First-principles data

Calculations on Ga3Al5As6Sb2 (space group R3m) with DFT-PBEsol yield a GH of 35.43 GPa, a VRH Young's modulus of 89.73 GPa, a c11 of 116.1 GPa, a c12 of 41.39 GPa and a c13 of 33.11 GPa.
Calculations on an orthorhombic Rb2PdO2(0 1 0) slab (space group #71) (film 9.2 angstroms in thickness) with DFT (r2SCAN) yield a surface energy of 0.99 J/m^2.
With GAM, we obtain for a neutral Nb-on-Ti antisite in TiNbWN3 (space group P3m1) (24-atom cell, from the pure elements) an E_form of 0.95 eV.
With HSEsol, we obtain for AgAlSe2 (space group P3m1) (remark: doubtful: the cells may differ in a second way, such as a distortion that only some of them made, so their differences needn't come from the stated change) a calculated bandgap energy of 1.76 eV. Measurements on AgAlSe2 (chalcopyrite, I-42d) find a band gap of 2.55 eV.
Calculations on a tetragonal ZrTi3Ge2(1 0 0) slab (space group #107) (film 7.4 angstroms in thickness) with HSEsol yield a density of states within about 0.2 eV of the Fermi energy of 0.887 states/eV per atom.
Calculations on the (10-10) surface of ScCoGe (space group P-62m) (16.5 Å film) with DFT (r2SCAN) yield a surface energy of 2.16 J/m^2.
With r²SCAN+D3(BJ), we obtain for a neutral molybdenum vacancy (site 1 of 2) in rhombohedral La3MoO6 (space group #148) (40 atoms per supercell) (remark: not the ground state) a M_tot per cell of 6 Bohr magnetons and a largest atomic spin magnetic moment of 1.718 Bohr magnetons.
Calculations on monoclinic BaS6 (space group #15) with OFR2 yield a ΔHf of -0.64 eV atom⁻¹.
With DFT (r2SCAN), we obtain for the neutral tin self-interstitial in trigonal Au2CuSn3 (space group #149) (36 atoms per supercell) a maximum host-atom displacement of 2.752 Å.
Calculations on a neutral Rh-on-Ga antisite in LiRh4GaO8 (space group F-43m) (56-atom cell, from the pure elements) with hybrid DFT (HSE06) (remark: doubtful: it includes the strain energy of another functional's geometry) yield an E_form of 4.58 eV.
Calculations on a tetragonal HfZr2C3(0 0 1) slab (space group #139) (film 13.9 angstroms in thickness) with DFT (r2SCAN) yield a surface energy of 1.67 J/m^2.
With DFT-PBEsol, we obtain for Fr2ScInCl6 (space group Fm-3m) a mean atomic volume of 32.4 Å^3/atom.
With DFT-PBEsol, we obtain for a substitutional manganese impurity at the titanium site (site 2 of 2) in orthorhombic Ti3MoCo2Si3 (space group #38) (1 of 12 replaced) (remark: doubtful) a M_tot per cell of 1.659 Bohr magnetons.
With DFT (r2SCAN), we obtain for a substitutional antimony impurity at the germanium site in orthorhombic Zr5SnGe2 (space group #69) (1 of 8 replaced) a density of states within about 0.4 eV of the Fermi energy of 0.880 states/eV per atom.
With DFT (r2SCAN), we obtain for a neutral gallium vacancy (site 1 of 2) in trigonal Sc3Ga2Al3N8 (space group #156) (64 atoms per supercell) a M_tot per cell of 3 Bohr magnetons and a largest atomic spin magnetic moment of 0.662 Bohr magnetons.
With rev-vdW-DF2, we obtain for the (1 0 0) surface of tetragonal BaAl2S4 (barium thioaluminate) (space group #125) (film 11.5 angstroms in thickness) (remark: doubtful: it includes the strain energy of another functional's geometry) a surface energy of 0.38 J/m^2.
Calculations on monoclinic Al6P3As2Sb (space group #8) with hybrid DFT (HSE06) yield a calculated largest energy gap near the Fermi level of 1.449 eV and a calculated E_LUMO − E_HOMO of 1.449 eV.
With DFT (LDA), we obtain for a rhombohedral MgTi2C(11-20) slab (space group #160) (film 7.7 angstroms in thickness) a density of states within about 0.2 eV of the Fermi energy of 0.920 states/eV per atom.
With hybrid DFT (HSE06), we obtain for a substitutional gold impurity at the tungsten site in tetragonal WO3 (tungsten(VI) oxide) (space group #113) (dopant: Au, 25%) (remark: doubtful: the moment doesn't fit the electron count, so bands are partly filled on this k-mesh) a calculated E_LUMO − E_HOMO of 0.000 eV, a M_tot per cell of 0.500 Bohr magnetons and a largest atomic spin magnetic moment of 0.189 Bohr magnetons.
With N12, we obtain for the (110) surface of CoV (space group Pm-3m) (8.1 Å film) a calculated bandgap energy of 0.00 eV.
Calculations on a substitutional molybdenum impurity at the germanium site in half-Heusler TiPtGe (space group #216) (dopant: Mo, 12.5%) with hybrid DFT (HSE06) yield a calculated largest energy gap near the Fermi level of 1.032 eV, a calculated E_LUMO − E_HOMO of 1.032 eV, a M_tot per cell of 2 Bohr magnetons and a largest atomic spin magnetic moment of 1.362 Bohr magnetons.
With DFT (LDA), we obtain for a two-dimensional (2D) nanosheet of orthorhombic AlGeTe3 (space group #36) (1L) a WF of 5.08 eV.
Calculations on monoclinic La3YSc2O6 (space group #12) with MACE-MPA-0 (machine-learned potential) yield a ΔHf of -2.96 eV atom⁻¹.
With r²SCANh, we obtain for orthorhombic SrScAgSe3 (space group #63) a median energy of optical transitions of 5.387 eV.